crystal  symmetry  case  theory  mean outward shift of the defect site's first shell of neighbours [Å]  largest shift of a host atom [Å]
In2AlGaO6  R3  neutral Ga vacancy, 40-atom cell  DFT-PBE  0.188  0.313
Nb2Hf3CN4  R-3m  V_Nb[0] defect, supercell size: 40 atoms  DFT-PBEsol  0.027  0.113
GeBi3SbTe7  P3m1  Te_Bi[0] defect (site 1 of 3), supercell size: 36 atoms  rev-vdW-DF2  -0.037  0.072
Si4GeC3  P-43m  Si_C[0] defect, supercell size: 64 atoms  DFT-r2SCAN  0.304  0.309
ordered W0.5Mo0.5S1.25Se0.75  P3m1  V_Mo[0] defect (site 2 of 2), supercell size: 36 atoms  r²SCAN+D3(BJ)  0.028  0.185
ordered GaP0.4As0.2Sb0.4  Cm  As_Sb[0] defect (site 1 of 2), supercell size: 30 atoms  DFT-PBEsol  -0.133  0.151
MoRu  P-6m2  neutral Mo vacancy, under +1.6% of biaxial strain in the (0001) plane, 36-atom cell  DFT-PBEsol  -0.029  0.054
ordered Zr0.25Ti0.75O2  C222  V_O[0] defect (site 1 of 3), supercell size: 36 atoms  DFT-PBE  0.257  0.282